Calculated properties

Fm-3m Tl2PtCl6(100) on P21/c Ag2SiS3(001) by r2SCAN+rVV10 -> work of separation 0.419 J/m², shortest distance across 2.74 Å, interface dipole -0.500 eV
CaSe(100) on a SnO₂(110) substrate by r2SCAN+rVV10 -> work of separation 0.910 J/m², shortest distance across 2.32 Å, interface dipole -1.79 eV
Cu(111) on a SrGeO₃(101̄) substrate by r2SCAN+rVV10 (remark: this method failed a lab check: work of separation) -> work of separation 0.717 J/m²
Gd₃BiO₃(100) on a tetragonal BaTiO₃(100) substrate by r2SCAN+rVV10 -> work of separation 1.76 J/m², shortest distance across 1.89 Å, interface dipole -0.747 eV
Co₂MnSi(110) on a KH(100) substrate, fit 2 by r2SCAN+rVV10 (remark: this method failed a lab check: work of separation) -> work of separation 0.768 J/m²
Ni₃Sn₄(100) on an AgGaS₂(110) substrate by r2SCAN+rVV10 (remark: this method failed a lab check: work of separation) -> work of separation 1.71 J/m²
ZrO2-terminated BaZrO₃(001) with a CuZn(110) overlayer by r2SCAN+rVV10 (remark: this method failed a lab check: a work of adhesion's change between two substrates) -> work of separation 0.980 J/m², work of adhesion (at most twice the metal's surface energy) 0.980 J/m², contact angle 113 degrees
monoclinic HfO₂(101̄) on a MgGeN₂(100) substrate by r2SCAN+rVV10 -> work of separation 2.22 J/m², shortest distance across 1.82 Å, interface dipole 0.342 eV
Fm-3m Au(110) on Pbca PdS2(001) by r2SCAN+rVV10 (remark: this method failed a lab check: work of separation) -> work of separation 0.918 J/m²
AgInS₂(101) on a CuInSe₂(101) substrate by r2SCAN+rVV10 -> work of separation 1.23 J/m², shortest distance across 2.28 Å, interface dipole 0.237 eV
Hf-terminated SrHfO₃(101) with an Ir(001) overlayer by r2SCAN+rVV10 (remark: this method failed a lab check: a work of adhesion's change between two substrates) -> work of separation 1.97 J/m², work of adhesion (at most twice the metal's surface energy) 1.97 J/m², contact angle 116 degrees
BaF₂(111) on a BiOF(001) substrate by r2SCAN+rVV10 -> work of separation 0.589 J/m², shortest distance across 2.57 Å, interface dipole -0.192 eV
TiSi₂(001) (Fddd) on a Fe(110) substrate by r2SCAN+rVV10 -> work of separation 4.70 J/m², shortest distance across 2.37 Å, contact potential -1.29 eV
ScB₁₂(110) on a WC(101̄0) substrate by r2SCAN+rVV10 -> work of separation 4.41 J/m², shortest distance across 1.57 Å, contact potential -0.464 eV
P63/mmc InGaO3(10-10) on R-3m KHoS2(0001) by r2SCAN+rVV10 -> work of separation 0.325 J/m², shortest distance across 2.85 Å, interface dipole 2.27 eV
RuAl(110) on a SiB₃(100) substrate, fit 2 by r2SCAN+rVV10 (remark: this method failed a lab check: work of separation) -> work of separation 3.77 J/m²
CuBr(110) on a BaSnO₃(100) substrate, fit 3 by r2SCAN+rVV10 -> work of separation 0.629 J/m², shortest distance across 1.92 Å, interface dipole 0.608 eV
Rh(001) on SiO2(0001) (quartz structure) by r2SCAN+rVV10 (remark: this method failed a lab check: a work of adhesion's change between two substrates) -> work of separation 0.380 J/m², work of adhesion (at most twice the metal's surface energy) 0.381 J/m², contact angle 151 degrees
F-43m InAs(110) on F-43m InP(110) by r2SCAN+rVV10 -> work of separation 1.54 J/m², shortest distance across 2.54 Å, interface dipole -0.119 eV
In(101) on a ZnO(0001)A substrate by r2SCAN+rVV10 (remark: this method failed a lab check: work of separation) -> work of separation 1.55 J/m²
Fm-3m Cs2ZrCl6(100) on R-3m MgCN2(11-20) by r2SCAN+rVV10 -> work of separation 0.229 J/m², shortest distance across 2.81 Å, interface dipole -0.987 eV
ZnTe(110) on a cubic ZnS(110) substrate by r2SCAN+rVV10 -> work of separation 0.166 J/m², shortest distance across 3.57 Å, interface dipole -0.0551 eV
SrTiO₃(100) on a BaO(100) substrate by r2SCAN+rVV10 -> work of separation 2.95 J/m², shortest distance across 1.98 Å, interface dipole 2.92 eV
BaAu₂O₄(100) on a 4H SiC(101̄0) substrate by r2SCAN+rVV10 -> work of separation 4.43 J/m², shortest distance across 1.61 Å, interface dipole 0.431 eV